Calculated properties

At the DFT-PBEsol level, Bi5Hf4Sb3 (Fmm2) shows a cell volume per atom of 25.2 Å^3/atom. At the PET-OMat-S (machine-learned potential) level, V_Co^{0} (11-fold site) in Co6MnP4 (P-6m2) (vs. pure elements, 33 atoms/cell) shows a defect formation enthalpy ΔHf of 1.26 eV. At the rSCAN level, CuGa2PtSr (P4/nmm) (remark: doubtful: it includes the strain energy of another functional's geometry) shows a formation energy from the elements of -0.64 eV/atom. At the r2SCAN-L level, NpN (Fm-3m) shows a net magnetic moment μ of 1.45 μB per atom. As measured, it has a saturation moment per atom of 0.7 μB (NaCl type, extrapolated to 0 K). At the DFT-HSE06 level, the (110) surface plane of C4Hf5N (I4/m) (10.3 Å thick layer) (remark: doubtful: it includes the strain energy of another functional's geometry) shows a surface energy γ of 2.98 J/m^2. At the r2SCAN+rVV10 level, Pb_Th^{0} in PbRb2S4Th (P2/m) (vs. pure elements, 32 atoms/cell) shows a defect formation enthalpy ΔHf of 6.94 eV. At the DFT-r2SCAN level, V_O^{0} (site 4 of 4) in CuLa3O6 (Cmc21) (40 atoms/cell) shows an average outward displacement of the defect's nearest neighbors of 0.208 Å and a max. displacement of host atoms of 0.504 Å. At the DFT (LDA) level, TlSe-type thallium indium ditelluride (I4/mcm) (remark: doubtful: it includes the strain energy of another functional's geometry) shows a formation energy from the elements of -0.34 eV/atom. According to DFT (LDA), the (100) surface plane of AsCd4ISe2 (I-42m) (15.6 Å thick layer) has a valence band maximum below the vacuum level of 5.21 eV. At the DFT-HSE06 level, H_i^{0} in Cd2MgSe2Te (P3m1) (vs. pure elements, 24 atoms/cell) (remark: doubtful: it includes the strain energy of another functional's geometry) shows a defect formation enthalpy ΔHf of 2.27 eV. According to SCAN+rVV10, V3S4 (trivanadium tetrasulfide) (C2/m) (remark: not the ground state) has a density of states within about 0.2 eV of the Fermi energy of 0.268 states/eV per atom, a spin polarization ratio near the Fermi energy of 21.07 % and a maximum spin magnetic moment on a single atom of 1.825 μB. According to DFT-HSE06, the (10-10) surface plane of Ga3NiSi2Y3 (P-62m) (5.9 Å thick layer) has a density of states within about 0.2 eV of the Fermi energy of 0.237 states/eV per atom. According to DFT-r2SCAN, Ca_Pd^{0} in CaGa2GePd (I4mm) (25 atoms/cell) has a density of states within about 0.4 eV of the Fermi energy of 0.278 states/eV per atom. At the DFT-PBEsol level, the (110) surface plane of AgGa2Pt3 (P4/mmm) (8.1 Å thick layer) shows a density of states within about 0.2 eV of the Fermi energy of 0.369 states/eV per atom. At the DFT-PBEsol level, the (010) surface plane of BrNaO2S (P21/m) (8.2 Å thick layer) shows a mean nearest-neighbour distance of 1.896 Å, a film thickness measured between the outermost atomic centers of 7.977 Å and a minimum distance between any two atoms of 1.470 Å. At the r2SCAN+D4 level, the (001) surface plane of HgNa (Cmcm) (5.1 Å thick layer) (remark: doubtful: it includes the strain energy of another functional's geometry) shows a surface energy γ of 0.35 J/m^2. At the DFT-r2SCAN level, the (101) surface of Ti5WCo4 (P4/mmm) (11.8 Å film) shows a mean nearest-neighbour distance of 2.485 Å, a film thickness measured between the outermost atomic centers of 11.20 Å and a minimum distance between any two atoms of 2.352 Å. At the r2SCAN+D3(BJ) level, a sheet of PtV2Te6 (C2/m) (2 layers) shows a net magnetic moment μ of 0.35 μB per atom. At the DFT-HSE06 level, the (0001) surface plane of hexagonal lanthanum bromide (P63/m) (15.6 Å thick layer) shows a calculated electronic band gap of 4.62 eV. In experiments on bulk LaBr3 (P63/m), the band gap is 5.3 eV. At the DFT-HSE06 level, Sb_Mg (site 2 of 3) in ordered Mg0.625Zn0.375O (P2/m) (1 of 10 replaced) (remark: doubtful: it includes the strain energy of another functional's geometry) shows an energy of substitution of 8.58 eV. According to DFT-r2SCAN, the (110) surface of Ir2CoPt (P4mm) (3.8 Å film) has a calculated electronic band gap of 0.00 eV. At the DFT-HSE06 level, Sb substituting for Te (next to 2 Cd and 2 Zn) in CdZn3STe3 (Pmm2) (1 in 12) shows a calculated energy of the lowest unoccupied state relative to the highest occupied state of 0.409 eV and a maximum spin magnetic moment on a single atom of 0.277 μB. According to BEEF-vdW, V_Ni^{0} (next to 2 Ge and 10 Ni) in GeNi8 (I4/mmm) (27 atoms/cell) (remark: doubtful: the average over energy may be far from the value at the Fermi level itself, and can even change the other way) has a spin polarization ratio near the Fermi energy of -35.07 %. At the r2SCAN+SOC level, Pt_Ir^{0} in IrPt2Sc4Zn (R-3m) (vs. pure elements, 32 atoms/cell) (remark: doubtful: it includes the strain energy of another functional's geometry) shows a defect formation enthalpy ΔHf of -0.36 eV.